Computed values

HCOOH adsorbed on the Ru(10-15) surface at an ethylbenzene precoverage of 1.8 nm⁻², 1.69 nm² cell, PhEt: ethylbenzene by optB88-vdW//rev-vdW-DF2 (remark: the same calculation in rev-vdW-DF2 missed its lab check on clean surfaces; an adsorbed state may be short-lived; the clean surface's cell may differ in width) → shift in adsorption energy vs. the clean surface (positive if weaker) 0.02 eV
CH3CH(CH3)OH adsorbed on Rh(111) precovered with hexafluoroacetylacetonate at 1.3 per nm², 1.57 nm² cell, hfac: hexafluoroacetylacetonate by RPBE//rev-vdW-DF2 (remark: the same calculation in rev-vdW-DF2 missed its lab check on clean surfaces; the clean surface's cell may differ in width) → shift in adsorption energy vs. the clean surface (positive if weaker) -0.22 eV
HCHO on EtCp-precovered Mo(110) (2.3 EtCp/nm²), surface cell area 1.75 nm² by r2SCAN+rVV10//rev-vdW-DF2 (remark: the same calculation in rev-vdW-DF2 missed its lab check on clean surfaces; the clean surface's cell may differ in width) → shift in adsorption energy vs. the clean surface (positive if weaker) 0.01 eV